Simulation summary

gas-phase reaction WO → W + O | a collision-limit estimate on CCSD(T)//PBE0-D3(BJ) (remark: not checked against measurements; spin-orbit coupling is treated only roughly; a ground state's spin is unsure) | upper-bound log10 k(p→∞) at 200 °C, with k in s⁻¹: -62.1 | upper-bound log10 k(p→∞) at 300 °C, with k in s⁻¹: -48.5 | upper-bound log10 k(p→∞) at 400 °C, with k in s⁻¹: -38.9
bixbyite indium oxide, Bi(In) defect, In site with O coordination number 6 and average bond distance 2.19 Å, supercell moment 0 μB for charge +2, 1 μB for charge +1, metastable atomic arrangement for charge +2 | DD-r2SCAN (remark: the host also self-traps holes; such values missed their lab check) | vertical optical emission energy, defect to valence band, charge +1 before capture: 1.11 eV